{"formula": "methylated amorphous SiO2 (a model of SiOCH), with 2.8 Si-CH3 and 1.4 OH per nm²", "case": "tetrakis(ethylmethylamido)hafnium adsorbed, 1.45 nm² cell", "xc": "transition-state theory on optB88-vdW//r2SCAN+rVV10", "remark": "not checked against measurements; one patch of a glass that a learned potential made; the slab may have a lower form", "activation energy of non-dissociative desorption at 250 °C (Arrhenius) [eV]": 1.30, "lg(k_des/s⁻¹), molecular desorption, T = 150 °C": 4.8, "lg(k_des/s⁻¹), molecular desorption, T = 250 °C": 7.8, "lg(k_des/s⁻¹), molecular desorption, T = 350 °C": 9.8, "lg(k_des/s⁻¹), molecular desorption, T = 450 °C": 11.3}
{"formula": "bare W(110)", "case": "bis(tert-butylimido)bis(dimethylamido)molybdenum adsorbed on a full inhibitor layer of butanethiol (bound by BuSH → C4H9* + S* + ½ H2; 2.7 per nm²), less one molecule per cell,, 1.48 nm² cell", "xc": "transition-state theory on r2SCAN+rVV10", "remark": "not checked against measurements; with estimated vibrations", "activation energy of non-dissociative desorption at 250 °C (Arrhenius) [eV]": 0.97, "log10(ν_des / s⁻¹) for desorption of the intact molecule at 250 °C": 19.7, "lg(k_des/s⁻¹), molecular desorption, T = 150 °C": 8.2, "lg(k_des/s⁻¹), molecular desorption, T = 250 °C": 10.4, "lg(k_des/s⁻¹), molecular desorption, T = 350 °C": 11.9}
{"formula": "a-Al2O3 slab with 7.2 surface OH per nm²", "case": "HfCl4 adsorbed on a full inhibitor layer of bis(dimethylamino)dimethylsilane (bound by SiMe2(NMe2)2 + H* → SiC4H12N* + C2H7N; 1.8 per nm²), less one molecule per cell,, A = 1.11 nm² per cell", "xc": "transition-state theory on optB88-vdW//r2SCAN+rVV10", "remark": "not checked against measurements; one patch of a glass that a learned potential made; the slab has a lower form; with estimated vibrations", "activation energy of non-dissociative desorption at 250 °C (Arrhenius) [eV]": 2.42, "lg(k_des/s⁻¹), molecular desorption, T = 150 °C": -11.8, "lg(k_des/s⁻¹), molecular desorption, T = 250 °C": -6.3, "lg(k_des/s⁻¹), molecular desorption, T = 350 °C": -2.6}
{"formula": "β-Si3N4(0001) slab carrying 6.0 OH and 6.0 NH surface groups per nm²", "case": "tetrakis(ethylmethylamido)hafnium adsorbed, A = 1.50 nm² per cell", "xc": "transition-state theory on ωB97M-V//r2SCAN+rVV10", "remark": "not checked against measurements; the slab has a lower form", "activation energy of non-dissociative desorption at 250 °C (Arrhenius) [eV]": 1.03, "lg(k_des/s⁻¹), molecular desorption, T = 150 °C": 8.0, "lg(k_des/s⁻¹), molecular desorption, T = 250 °C": 10.4, "lg(k_des/s⁻¹), molecular desorption, T = 350 °C": 11.9, "lg(k_des/s⁻¹), molecular desorption, T = 450 °C": 13.1}
{"formula": "Ru(0001) (clean surface)", "case": "dichlorobis(cyclopentadienyl)hafnium adsorbed on a full inhibitor layer of bis(dimethylamino)dimethylsilane (bound by SiMe2(NMe2)2 → SiC6H17N2* + ½ H2; 1.9 per nm²), A = 1.57 nm² per cell", "xc": "transition-state theory on r2SCAN+rVV10", "remark": "not checked against measurements; with estimated vibrations", "activation energy of non-dissociative desorption at 250 °C (Arrhenius) [eV]": 0.54, "log10(ν_des / s⁻¹) for desorption of the intact molecule at 250 °C": 17.6, "lg(k_des/s⁻¹), molecular desorption, T = 150 °C": 11.2, "lg(k_des/s⁻¹), molecular desorption, T = 250 °C": 12.4}